DFT results

Task: estimate the GFN1-xTB (tight binding) result for a neutral Ge vacancy (site 4 of 4) in Ge4SnC3 [P3m1] (32-atom cell).
Answer: density of electronic states g(E) within roughly 0.4 eV on either side of the Fermi level 0.117 states/eV per atom

Q: What does DFT (LDA) give for Ga4AlAsP2Sb2 [Cm]?
A: The V/N is 23.4 A^3/atom.

Task: estimate the DFT (LDA) result for a S_N center in a sheet of boron nitride (BN) (1-in-16 replacement) (remark: doubtful).
Answer: IP 3.12 eV

Task: estimate the HSE06@PBE result for a P_Al^{0} center (site 2 of 2) in Ga2AlP3 [P3m1, #156] (supercell of 36 atoms).
Answer: computed largest spacing between adjacent energy levels near the Fermi level 0.757 eV and computed HOMO-LUMO gap 0.370 eV

Q: What does r2SCAN+rVV10 give for the (110) surface of NbRu2Al [Fm-3m] (6.5 Å film) (remark: doubtful: it includes the strain energy of another functional's geometry)?
A: The specific surface energy is 3.07 J m⁻².

Task: estimate the PET-OMAD-S (machine-learned potential) result for VTaC2 [P4/mmm, #123].
Answer: Hill-averaged shear modulus GH 168.1 GPa, polycrystalline Young's modulus (Hill) 424.6 GPa, stiffness matrix element C11 522.2 GPa, stiffness matrix element C12 244.6 GPa, stiffness matrix element C13 128.9 GPa and stiffness matrix element C33 635.7 GPa

Task: estimate the PET-MAD-S 1.6 (machine-learned potential) result for TaRu2Al [P4/mmm, #123].
Answer: Hill-averaged shear modulus GH 119.5 GPa, polycrystalline Young's modulus (Hill) 300.1 GPa, stiffness matrix element C11 391.9 GPa, stiffness matrix element C12 135.0 GPa, stiffness matrix element C13 93.91 GPa and stiffness matrix element C33 410.0 GPa

Task: estimate the DFT (PBEsol) result for a (100) film of manganese phosphide (MnP) (~8 Å thick).
Answer: work function Φ 4.91 eV

Task: estimate the revPBE result for the (11-20) facet of ordered Hg0.5Zn0.5Te [R3m, #160] (6.8 Å thick film) (remark: doubtful: it includes the strain energy of another functional's geometry).
Answer: specific surface energy 0.09 J m⁻²

Q: What does rSCAN give for a (110) film of GaSb (about 13 Å thick, with As for the outermost Sb)?
A: The electron affinity (EA) is 4.25 eV.

Task: estimate the r2SCAN0 result for the (110) facet of chalcopyrite copper aluminium diselenide (6.0 Å thick film).
Answer: electron affinity (EA) 4.36 eV

Task: estimate the MACE-MPA-0 (machine-learned potential) result for a Vac_O^{0} center (site 2 of 2) in barium peroxide (BaO2) [Pnma, #62] (supercell of 24 atoms, under oxygen-rich conditions).
Answer: defect formation energy 0.99 eV